{"formula": "TiAuZnGa", "sg": "Pmmm", "xc": "r²SCAN", "density of states at the Fermi energy including spin-orbit interaction [per eV per atom]": 0.50}